Calculated properties

DFT (r2SCAN) predicts that intermetallic Y₂IrPd₃ in R3̄m (at 8 GPa) has a change in volume of -4.660 %.
DFT (r2SCAN) gives scandium platinum phosphide (Sc₂Pt₈P) in P4/mmm (at 3 GPa) a change in volume of -1.296 %.
DFT (r2SCAN) predicts that vanadium telluride (V₅Te₄) in I4/m (at 6 GPa) (remark: doubtful: the run may have ended in a false, metastable or unconverged electronic or spin state) has a change in volume of -16.67 %.
DFT (r2SCAN) gives titanium niobium molybdenum oxide (TiNbMo₂O₆) in R3 (at 2.5 GPa) a change in volume of -1.282 %.
HSE06+D3 gives nitrogen (N) in Immm (at 6 GPa) a change in volume of -35.06 %.
DFT (r2SCAN) gives Al₅B₂P₇ in R3m (at 8 GPa) a change in volume of -6.827 %.
DFT (r2SCAN) predicts that AlCu₂Ga₅Ir₂Ni₂ in I4mm (at 4 GPa) has a change in volume of -2.140 %.
r²SCAN+rVV10 predicts that FeBr3 in R-3 (at 2 GPa) has a change in volume of -8.021 %.
HSE06+D3 predicts that xenon (Xe) in P6₃/mmc (at 1.5 GPa) has a change in volume of -28.77 %.
DFT (r2SCAN) gives intermetallic NiCu₁₀Al₃ in P3m1 (at 4 GPa) a change in volume of -2.550 %.
DFT-PBEsol predicts that samarium titanium aluminum nitride (SmTi₂AlN) in P4/mmm (at 3 GPa) has a change in volume of -2.408 %.
HSE06+D3 predicts that platinum disulfide (PtS₂) in R3̄m (at 2 GPa) has a change in volume of -5.482 %.
DFT (r2SCAN) predicts that Al₅AsN₃P in R3m (at 10 GPa) (remark: doubtful: the cell's symmetry or starting geometry may have kept it from a lower structure) has a change in volume of -9.870 %.
DFT (r2SCAN) gives zirconium palladium selenide (Zr₆PdSe₂) in P6̄2m (at 15 GPa) a change in volume of -9.229 %.
DFT (r2SCAN) gives intermetallic NbRu₅Al₄ in P4/mmm (at 1.5 GPa) a change in volume of -0.653 %.
DFT (r2SCAN) predicts that ruthenium boride (Ru₂B₃) in P6₃/mmc (at 15 GPa) has a change in volume of -4.308 %.
DFT (r2SCAN) gives CCdFKO₃ in P6̄m2 (at 1.5 GPa) a change in volume of -2.017 %.
DFT-PBEsol predicts that V3FeCo4 in I4/mmm (at 2.5 GPa) has a change in volume of -0.995 %.
DFT (r2SCAN) gives intermetallic Zr₃Pd₄In₂ in P3̄m1 (at 3 GPa) a change in volume of -2.101 %.
DFT (r2SCAN) predicts that titanium zirconium bismuth phosphide (Ti₃ZrBi₂P₂) in P6̄m2 (at 2.5 GPa) has a change in volume of -2.135 %.
DFT (r2SCAN) predicts that intermetallic Nb₇Co₆ in R3̄m (at 12 GPa) has a change in volume of -4.731 %.